According to PET-MAD-S 1.6 (machine-learned potential), ordered AlAs₀.₈Sb₀.₂ in I4̄ has an elastic constant C44 of 49.08 GPa, a Poisson's ratio (Hill) of 0.252, an empirically predicted hardness HV of 5.651 GPa, a longitudinal sound velocity vl (polycrystalline) of 5.431 km/s, a speed of sound (shear waves, polycrystal) of 3.127 km/s and a Debye temperature (elastic) of 357.7 K.
According to MACE-MPA-0 (machine-learned potential), Sr₈NbRuO₁₂ in R3̄ has an elastic constant C44 of 43.69 GPa, a Poisson's ratio (Hill) of 0.293, a longitudinal sound velocity vl (polycrystalline) of 5.368 km/s, a speed of sound (shear waves, polycrystal) of 2.904 km/s and a Debye temperature (elastic) of 386.3 K.
At the SevenNet-l3i5 (machine-learned potential) level, Mg₂Co₂Si in P4/mbm shows an elastic constant C44 of 41.40 GPa, a Poisson's ratio (Hill) of 0.355, a longitudinal sound velocity vl (polycrystalline) of 5.736 km/s, a speed of sound (shear waves, polycrystal) of 2.716 km/s and a Debye temperature (elastic) of 374.4 K.
At the MACE-MPA-0 (machine-learned potential) level, Ca₂NiCd₃Ga₄ in P4̄m2 shows an elastic constant C44 of 3.80 GPa, a Poisson's ratio (Hill) of 0.412, a longitudinal sound velocity vl (polycrystalline) of 3.173 km/s, a speed of sound (shear waves, polycrystal) of 1.226 km/s and a Debye temperature (elastic) of 147.8 K.